1. monoclinic AlGa3Sc2N6(100) surface [C2/m, monoclinic], 9.1 Å film: mBEEF E_vac − E_CBM 2.96 eV
2. rhombohedral lead metastannate(11-20) surface [R-3, rhombohedral], 8.2 Å film: DFT-PBEsol E_vac − E_CBM 3.77 eV
3. orthorhombic Al4InAs3Sb2(100) surface [Imm2, orthorhombic], 8.4 Å film: mTASK E_vac − E_CBM 3.43 eV
4. rhombohedral BiKTe2(10-10) surface [R-3m, rhombohedral], 7.8 Å film: mTASK E_vac − E_CBM 3.78 eV
5. monoclinic AuCsSe2S(001) surface [C2/c, monoclinic], 14.1 Å film: DFT-r2SCAN E_vac − E_CBM 3.22 eV
6. monoclinic manganese gallium oxide(010) surface [C2/m, monoclinic], 6.0 Å film: DFT-r2SCAN (remark: not the ground state) E_vac − E_CBM 3.63 eV
7. monoclinic Cu2Ag2TeO6(010) surface [C2/m, monoclinic], 8.8 Å film: HSEsol (remark: not the ground state; doubtful: this k-mesh is coarse for a metal) E_vac − E_CBM 4.10 eV
8. tetragonal palladium monosulfide(101) surface [P42/mmc, tetragonal], 12.1 Å film: TASK E_vac − E_CBM 5.12 eV
9. rhombohedral Al3InAs3Sb(11-20) surface [R3m, rhombohedral], 10.4 Å film: DFT-PBEsol E_vac − E_CBM 4.45 eV
10. Sr2AgO2Br [R-3m], (11-20) surface, 6.0 Å film: DFT-HSE06 E_vac − E_CBM 1.58 eV
11. Mg2RuH6 [Fm-3m], (111) surface, 3.8 Å film: HSE12 E_vac − E_CBM 1.17 eV
12. orthorhombic Pb2CsCl5(100) surface [Immm, orthorhombic], 6.5 Å film: DFT-PBEsol E_vac − E_CBM 3.09 eV
13. La2AgP2O [C2/m], (110) surface, 12.1 Å film: MS0 E_vac − E_CBM 2.23 eV
14. MgSb2F8, two-dimensional crystal: DFT-HSE06 E_vac − E_CBM 1.05 eV
15. monoclinic ScNaGe2O6(001) surface [C2/c, monoclinic], 5.3 Å film: DFT-r2SCAN E_vac − E_CBM 3.46 eV
16. rhombohedral TeSe2 [R-3m, rhombohedral], two-dimensional crystal, 2 layers: optPBE-vdW (remark: doubtful: the reference from which the result counts may be unsound) E_vac − E_CBM 5.46 eV